First-principles data

Crystal & Symmetry & Method & Remark & Formation energy [eV/atom] \\
\hline
orthorhombic Pt$_4$CuAgGa$_2$ & Cmmm & r2SCAN meta-GGA & - & -0.42 \\
LaAuO3 & P21/m & PBEsol+D3(BJ) & doubtful: it includes the strain energy of another functional's geometry & -1.93 \\